First-principles data

[DFT-LDA] GeSiN₂O [Cc, no. 9], (010) facet, thickness t = 8.5 Å: electron affinity χ = 4.4 eV
[DFT (PBEsol)] RbK2SnSb3 [Cm], (010) surface, 4.3 Å film: electron affinity χ = 2.9 eV
[hybrid DFT (HSE06)] InAlPAs [Pmm2], (100) surface, 10.2 Å film: electron affinity χ = 4.1 eV
[DFT (r2SCAN)] rubidium yttrium scandium sulfide Rb₂YScS₄, (112̄0)-oriented film, thickness ≈ 8 Å, Na substituted for the outermost Rb: electron affinity χ = 1.9 eV
[MS0] barium palladium oxide BaPdO₃ [C2/m, no. 12], (100) facet, thickness t = 19.5 Å: electron affinity χ = 1.8 eV
[DFT (r2SCAN)] ZnSr₂O₂I₂, atomically thin sheet: electron affinity χ = 3.3 eV
[DFT (r2SCAN)] HgSr₂AsSb [Cmc2₁, no. 36], (010) facet, thickness t = 16.7 Å: electron affinity χ = 2.2 eV
[AM05] Cd₃Mg₂S₃Se₂ [Imm2, no. 44], (100) facet, thickness t = 8.3 Å: electron affinity χ = 3.8 eV
[WC] barium bismuth sulfide Ba₄Bi₂S [C2/m, no. 12], (010) facet, thickness t = 9.6 Å: electron affinity χ = 1.0 eV
[OFR2] Ca₂Ge₃O₈ [C2/m, no. 12], (110) facet, thickness t = 15.4 Å: electron affinity χ = 3.4 eV
[DFT (PBEsol)] rock salt GaN [Fm3̄m, no. 225], (110) facet, thickness t = 13.4 Å: electron affinity χ = 4.7 eV; vs experiment: GaN (P63mc): electron affinity 4.1 eV
[hybrid DFT (HSE06)] Mo₂SSe₂Te, neutral molybdenum vacancy (next to 2 S, 2 Se and 2 Te) in a sheet, 36 atoms per supercell (remark: doubtful): electron affinity χ = 4.7 eV
[hybrid DFT (HSE06)] zircon VLuO₄, (100) facet, thickness t = 10.5 Å: electron affinity χ = 4.0 eV
[HISS+SOC] Tl₂BeSiTe₄ [I4̄2m, no. 121], (100) facet, thickness t = 4.2 Å: electron affinity χ = 4.9 eV
[HISS] In3GaN2As2 [Cm], (010) surface, 7.7 Å film: electron affinity χ = 4.1 eV
[hybrid DFT (HSE06)] α-cristobalite SiO₂, (001) facet, thickness t = 12.3 Å: electron affinity χ = 3.7 eV; vs experiment: SiO2 (amorphous): electron affinity 0.9 eV (300 K, approximate)
[GAM] Bi₂SSe₂, neutral selenium vacancy (6-fold site) in a sheet, 35 atoms per supercell (remark: doubtful): electron affinity χ = 5.0 eV
[HISS] Sn₂S₃Se, atomically thin sheet: electron affinity χ = 5.1 eV
[DFT (r2SCAN)] indium aluminum nitride In₄AlN₅ [Cm, no. 8], (010) facet, thickness t = 6.9 Å: electron affinity χ = 4.5 eV
[DFT-LDA] Ge₃C₂ [Imm2, no. 44], (110) facet, thickness t = 8.1 Å: electron affinity χ = 4.5 eV
[hybrid DFT (HSE06)] scandium indium gallium nitride ScIn₂GaN₄ [Cm, no. 8], (010) facet, thickness t = 8.0 Å (remark: doubtful: the k-mesh, or the interpolation on it, may be too coarse): electron affinity χ = 4.4 eV
[hybrid DFT (HSE06)] Al₂Ga₂AsSb₃ [Cm, no. 8], (010) facet, thickness t = 10.7 Å: electron affinity χ = 4.0 eV
[EV93] CaBaAsF, (101)-oriented film, thickness ≈ 8 Å, indices referred to the ordered cell, Cd substituted for the outermost Ca: electron affinity χ = 2.3 eV
[hybrid DFT (HSE06)] KTlS [P21/m], (100) surface, 5.6 Å film: electron affinity χ = 1.6 eV
[HSE03] Mg2CdN2 [I4/mmm], (110) surface, 8.8 Å film (remark: doubtful: this k-mesh is coarse for a metal): electron affinity χ = 3.4 eV
[DFT (PBEsol)] CeS2 [P4/nmm], (100) surface, 8.0 Å film: electron affinity χ = 6.1 eV
[HSEsol] magnesium telluride MgTe [R3̄m, no. 166], atomically thin sheet, 3L: electron affinity χ = 3.1 eV
[DFT (PBEsol)] gallium aluminum nitride GaAl₄N₅ [I4/m, no. 87], (110) facet, thickness t = 9.1 Å: electron affinity χ = 2.9 eV
[r2SCAN+D3(BJ)] Zr2Sn3S5Se5 [Cm], sheet, 1 layer: electron affinity χ = 5.9 eV
[DFT (r2SCAN)] Pb₃Mg₂S₄Se [R3̄m, no. 166], (112̄0) facet, thickness t = 6.0 Å: electron affinity χ = 4.3 eV
[DFT (r2SCAN)] SrGe₂As₂ [R3̄m, no. 166], atomically thin sheet, 1L: electron affinity χ = 3.7 eV
[HSE12s] TeSe [P212121], (001) surface, 11.2 Å film (remark: doubtful: this k-mesh is coarse for a metal): electron affinity χ = 4.0 eV